1. monoclinic Sn3In3Ni4 (P2/c, No. 13): r2SCAN meta-GGA lattice constant a 5.271 Å, lattice constant b 8.866 Å, lattice constant c 7.674 Å, density 8.662 g/cm³, mean distance to the nearest neighbour 2.622 Å, β of the conventional cell 90.20 °
2. Fe3Al (I4/mmm), -1% biaxial strain in the (001) plane: DFT (PBEsol) lattice constant a 3.948 Å, lattice constant c 11.59 Å, density 7.154 g/cm³, mean distance to the nearest neighbour 2.443 Å, shortest distance from Al to its first shell of neighbours 2.439 Å, longest distance from Al to its first shell of neighbours 2.458 Å [experiment: unstrained Fe3Al (DO3, Fm-3m): density = 6720 kg/m³ (nominal Fe3Al, alloy listed with about 2.5 wt% Cr and 1 wt% Nb)]
3. rhombohedral In2Mg3O6 (R3m, No. 160): HSE06 hybrid DFT lattice constant a 3.421 Å, lattice constant c 41.40 Å, density 4.732 g/cm³, mean distance to the nearest neighbour 1.999 Å
4. monoclinic ZnPb2O2Cl2 (C2/m, No. 12): r2SCAN+rVV10 lattice constant a 11.50 Å, lattice constant b 3.790 Å, lattice constant c 7.483 Å, density 6.987 g/cm³, mean distance to the nearest neighbour 2.246 Å, β of the conventional cell 121.9 °